Task: estimate the DFT (r2SCAN) result for an H on metal at an O vacancy holding two H (charge +2) in amorphous InGaZnO_x (In/Ga/Zn molar ratio 3/1/2) (remark: such values missed their lab check, which had only other elements; a learned potential made the glass; some sites include a lasting rearrangement of the glass).
Answer: unsigned quadrupolar coupling C_Q of the ²H nucleus, average of 5 sites 0.054 MHz, min. absolute ²H QCC (C_Q, 5 sites) 0.043 MHz, upper end of the range of ²H C_Q magnitudes at 5 sites 0.069 MHz and 1σ spread in the magnitude of C_Q(²H) across 5 sites 0.011 MHz

Task: estimate the DFT (PBEsol) result for chemical (antisite) disorder in rhodium silicide (Pnma) (long-range order parameter 0.90, where 1 is ordered and 0 random) (remark: a cell changed shape, which a film might not allow).
Answer: electronic density of states at the Fermi energy, N(E_F) 0.36 states/(eV atom) and per-atom energy increase over the pristine crystal 0.129 eV/atom